r2SCAN + defect scattering theory predicts that a vacancy on the Li sublattice complexed with C in an interstitial position in cubic LiAl (space group Fd3̄m) (remark: not checked against measurements; only metastable, as the same atoms are lower as a pair; another form has nearly the same energy) has a residual resistivity per atomic percent in the dilute limit of 193 μΩ cm per at.%. RPBE + defect scattering theory gives interstitial C next to a vacancy of Al in Al2Ti (space group Cmmm) (vacancy on the 2d Al site, in a hole beside the vacant site, with the a axis shorter than b) (remark: not checked against measurements; probably only metastable against splitting into two defects) an orientationally averaged specific residual resistivity (dilute limit) of 16.4 μΩ cm per at.%. r2SCAN + defect scattering theory predicts that the rearranged configuration of N initially on the Os site in cubic OsSi (space group Pm3̄m) (remark: not checked against measurements; a host atom left its site as it relaxed; spin-orbit coupling would change it; another form has nearly the same energy) has a residual resistivity per atomic percent in the dilute limit of 27.2 μΩ cm per at.%. RPBE + defect scattering theory gives interstitial N next to a vacancy of Si in TiSi2 (space group Cmcm) (vacancy on the 4c Si site whose nearest neighbor is Si at 2.51 Å, in a hole beside the vacant site) (remark: not checked against measurements) an orientationally averaged specific residual resistivity (dilute limit) of 72.6 μΩ cm per at.%. LAK + defect scattering theory gives N at a vacancy of Si near Si on Ti's site in hexagonal Ti₅Si₃ (space group P6₃/mcm) (replacing one 4d Ti atom) (remark: not checked against measurements; only the initial slope, as a whole at.% may add far less; probably only metastable against splitting into two defects) an orientationally averaged specific residual resistivity (dilute limit) of 117 μΩ cm per at.%. RPBE + defect scattering theory predicts that an added Cl atom in ZrSi2 (space group Cmcm) (having taken the site of one Si, which it pushed off) (remark: not checked against measurements; a host atom left its site as it relaxed; another form has nearly the same energy) has an orientationally averaged specific residual resistivity (dilute limit) of 62.6 μΩ cm per at.%. r2SCAN + defect scattering theory gives a vacancy on the Al sublattice complexed with F in an interstitial position in tetragonal CuAl₂ (space group I4/mcm) (remark: not checked against measurements) an orientationally averaged specific residual resistivity (dilute limit) of 11.9 μΩ cm per at.%, a specific residual resistivity along the a axis (dilute limit) of 13.1 μΩ cm per at.% and a c-axis residual resistivity per atomic percent in the dilute limit of 9.70 μΩ cm per at.%. LAK + defect scattering theory predicts that a vacancy on the Mo sublattice complexed with B in an interstitial position in tetragonal MoSi₂ (space group I4/mmm) (in a hole beside the vacant site) (remark: not checked against measurements; only the initial slope, as a whole at.% may add far less) has an orientationally averaged specific residual resistivity (dilute limit) of 596 μΩ cm per at.%. RPBE + defect scattering theory gives a vacancy on the Al sublattice complexed with O in an interstitial position in trigonal Pt₂Al₃ (space group P3̄m1) (vacancy on the 2d Al site) (remark: not checked against measurements; only metastable, as the same atoms are lower as a pair) an orientationally averaged specific residual resistivity (dilute limit) of 30.8 μΩ cm per at.%.